DFT results

Task: estimate the PBEsol on r²SCAN+rVV10 geometries result for an unsupported 6-cation-layer (111) slab cleaved from ferroelectric o-HfO$_2$ (Pca21) (polarization along c, 1×2 surface cell, positive and negative polar surfaces bearing 2 OH⁻ and 2 H⁺ respectively, Al-doped (2 on Hf sites, with 1 O vacancy, per 90 Å² cell), dopants in the surface cation layer on the negative side) (remark: the same calculation in r2SCAN+rVV10 missed its lab check; includes a lasting rearrangement of the host).
Answer: segregation energy E$_{seg}$ relative to the slab centre (negative = favourable) -1.023 eV per Al

Q: What does r²SCAN on r²SCAN+rVV10 geometries give for an unsupported 6-cation-layer (001) slab cleaved from ferroelectric o-ZrO$_2$ (Pca21) (polar c axis, 1 × 2 in-plane cell, 2 OH⁻/H⁺ pairs (OH⁻ added to the positive face, H⁺ to the negative face), Al_Zr and F_O co-doping at 1 and 1 per 53 Å² cell, dopants at the positive face in its outermost cation layer) (remark: the same calculation in r2SCAN+rVV10 missed its lab check; includes a rearrangement of a face with the dopants in the middle)?
A: The segregation energy E$_{seg}$ relative to the slab centre (negative = favourable) is -0.919 eV per Al.